First-principles data

[HSE06 on r2SCAN geometries] amorphous GaZnO_x (Ga/Zn = 5/1), O atom (bonded to 3 Ga; 3.33 Å from the defect) at interstitial H (charge -1; as H on metal; nearest metals Zn at 1.6 Å, Ga at 1.7 Å, Ga at 3.0 Å, Ga at 3.1 Å and Ga at 3.6 Å) (remark: such values missed their lab check; a learned potential made the glass; usually not the lowest form at this charge): quadrupole coupling C_Q of ¹⁷O = 6.54 MHz
[DFT-r2SCAN] amorphous GaZnO_x (Ga/Zn = 1/5), O atom (bonded to 1 Ga and 2 Zn; 3.30 Å from the defect) at interstitial H (charge +1; as a hydroxyl; nearest metals Zn at 2.4 Å, Zn at 2.5 Å, Zn at 2.6 Å, Zn at 2.6 Å and Ga at 2.8 Å) (remark: not checked against measurements; a learned potential made the glass; without the cell's charged background, about 0.2 eV higher per unit of positive charge; with the core hole its sign may differ): initial-state O 1s binding-energy shift (relative to its element's mean in the defect-free film) = -0.24 eV, initial-state O 1s binding-energy shift (relative to the same atom without the defect) = 0.07 eV
[r2SCAN + transition-state theory with a kT/h prefactor] an O vacancy near the interface of amorphous Al2O3 on amorphous SiO2, 0.9 Å into the amorphous SiO2 from interface 1, total charge 0, reaction: Si-Si + a free H atom → Si• + H-Si, or a bridge of H (remark: one path at one site in one model; not checked against measurements): log10 of the zero-point-corrected reverse rate per second (at 125 °C) = 10.4, log10 of the zero-point-corrected reverse rate per second (at 400 °C) = 11.6
[harmonic transition-state theory on RPBE//rev-vdW-DF2] the reaction SiH2I2* → SiHI2* + H* on Si-terminated CoSi2(111) precovered with 1.8 PF3 per nm², 1.12 nm² cell (remark: any barrier to entering the layer is left out): log10 of the reaction probability per collision from the gas (300 °C, if the layer doesn't block it) = -11.7